{"formula": "rhombohedral TaBaP2", "sg": "R-3m, rhombohedral", "xc": "rev-vdW-DF2", "N(E) within ~0.2 eV of E_F [states/eV per atom]": 0.604, "average Fermi velocity [10⁵ m/s]": 4.091}
{"formula": "monoclinic Au2Pd6Re", "sg": "C2/m, monoclinic", "xc": "LDA", "N(E) within ~0.2 eV of E_F [states/eV per atom]": 1.121}
{"formula": "trigonal Zn3Pd2", "sg": "P-3m1, trigonal", "case": "+3% biaxial strain in the (0001) plane", "xc": "SCAN", "N(E) within ~0.2 eV of E_F [states/eV per atom]": 0.347}
{"formula": "tetragonal Mo2Ni2Si3Ge", "sg": "P4mm, tetragonal", "xc": "r2SCAN+rVV10", "N(E) within ~0.2 eV of E_F [states/eV per atom]": 0.681}
{"formula": "NiAg4", "sg": "Immm", "xc": "PBEsol", "N(E) within ~0.2 eV of E_F [states/eV per atom]": 0.507, "G_Hill [GPa]": 36.16, "Young's modulus (Voigt–Reuss–Hill average) [GPa]": 99.53, "Poisson's ratio from the Hill-averaged bulk and shear moduli": 0.376, "polycrystalline P-wave velocity [km s⁻¹]": 4.148, "polycrystalline transverse sound velocity [km s⁻¹]": 1.848}
{"formula": "orthorhombic Ni3Cu3Co", "sg": "Imm2, orthorhombic", "xc": "HISS", "N(E) within ~0.2 eV of E_F [states/eV per atom]": 0.250, "degree of spin polarisation around E_F [%]": -26.44, "maximum local spin moment [μ_B]": 2.314}
{"formula": "trigonal SnCdS", "sg": "P3m1, trigonal", "case": "+2.4% biaxial strain in the (0001) plane", "xc": "LAK", "N(E) within ~0.2 eV of E_F [states/eV per atom]": 0.298, "average Fermi velocity [10⁵ m/s]": 6.421}
{"formula": "tetragonal Co2Fe5Mn", "sg": "I4/mmm, tetragonal", "xc": "optPBE-vdW", "N(E) within ~0.2 eV of E_F [states/eV per atom]": 0.912, "degree of spin polarisation around E_F [%]": 29.28, "maximum local spin moment [μ_B]": 2.352}
{"formula": "AlMo5", "sg": "Cmmm", "case": "+1.5% biaxial strain in the (010) plane", "xc": "PBEsol", "N(E) within ~0.2 eV of E_F [states/eV per atom]": 0.824, "ΔE vs. the undeformed cell [meV per atom]": 6.881, "mean in-plane stress σ_∥ (positive = tensile) [GPa]": 4.951}
{"formula": "Cu6Sn", "sg": "R-3m", "case": "+1.5% biaxial strain in the (10-10) plane", "xc": "AM05", "N(E) within ~0.2 eV of E_F [states/eV per atom]": 0.298}
{"formula": "V3Cr5", "sg": "P4/mmm", "case": "+2% biaxial strain in the (110) plane, other dimensions held", "xc": "rMS-RPBEl", "N(E) within ~0.2 eV of E_F [states/eV per atom]": 0.645}
{"formula": "hexagonal AlIrY", "sg": "P-62m, hexagonal", "xc": "r2SCAN", "N(E) within ~0.2 eV of E_F [states/eV per atom]": 0.662}
{"formula": "monoclinic Y2Co2CAl2", "sg": "C2/m, monoclinic", "xc": "PBEsol", "N(E) within ~0.2 eV of E_F [states/eV per atom]": 0.523}
{"formula": "1T-NbS2", "xc": "GFN1-xTB (tight binding)", "N(E) within ~0.2 eV of E_F [states/eV per atom]": 1.103, "average Fermi velocity [10⁵ m/s]": 2.097, "relative energy vs. the R3m polymorph [meV per atom]": 12.75}
{"formula": "monoclinic Ni2CoGe4", "sg": "C2/m, monoclinic", "case": "on the lattice of CoPt2Ge4", "xc": "PBEsol", "N(E) within ~0.2 eV of E_F [states/eV per atom]": 0.478}
{"formula": "RuPtP", "sg": "F-43m", "case": "+1% biaxial strain in the (110) plane", "xc": "rev-vdW-DF2", "N(E) within ~0.2 eV of E_F [states/eV per atom]": 0.354, "average Fermi velocity [10⁵ m/s]": 8.198}
{"formula": "fcc Ir", "case": "+4.5% shear strain between [110] and [001]", "xc": "HSE12s", "N(E) within ~0.2 eV of E_F [states/eV per atom]": 0.662, "average Fermi velocity [10⁵ m/s]": 10.24}
{"formula": "monoclinic WVTa4", "sg": "C2/m, monoclinic", "xc": "PBEsol", "N(E) within ~0.2 eV of E_F [states/eV per atom]": 1.208}
{"formula": "Ti4PbSiN2", "sg": "P2/m", "xc": "PBEsol", "N(E) within ~0.2 eV of E_F [states/eV per atom]": 0.687}
{"formula": "orthorhombic NiPtCoSi3", "sg": "Pmm2, orthorhombic", "case": "-3.6% uniaxial strain along [100]", "xc": "HSE06", "N(E) within ~0.2 eV of E_F [states/eV per atom]": 0.357}
{"formula": "tetragonal HgCaSr4", "sg": "P4/mmm, tetragonal", "xc": "HSE06", "N(E) within ~0.2 eV of E_F [states/eV per atom]": 0.939, "G_Hill [GPa]": 8.04, "Young's modulus (Voigt–Reuss–Hill average) [GPa]": 20.57, "stiffness matrix element C11 [GPa]": 28.74, "stiffness matrix element C12 [GPa]": 6.88, "stiffness matrix element C13 [GPa]": 11.93}
{"formula": "tetragonal Ru3Ti5", "sg": "P4/mmm, tetragonal", "case": "+2.4% biaxial strain in the (100) plane, other dimensions held", "xc": "TM", "N(E) within ~0.2 eV of E_F [states/eV per atom]": 0.806}
{"formula": "orthorhombic MoNb5", "sg": "Cmmm, orthorhombic", "xc": "LAK", "N(E) within ~0.2 eV of E_F [states/eV per atom]": 1.196}
{"formula": "Cs2TaCl6", "sg": "P-3m1", "case": "on the lattice of Cs2TaBr6", "xc": "LDA", "N(E) within ~0.2 eV of E_F [states/eV per atom]": 1.129}